Calculated properties

We ran hybrid DFT (HSE06) on a Si dangling bond (backed by three Si, a centre of the Pb family) near the interface of Si(110) topped by SiO2 and then HfO2 (0.9 Å into the Si from interface 1, the upper (110) face of Si against SiO2, total charge 0, reaction: Si• + H2 → Si-H + H) (remark: one path at one site in one model; this method missed its lab check) and found that its ΔE(∞), reactants and products each at infinite separation is 1.53 eV.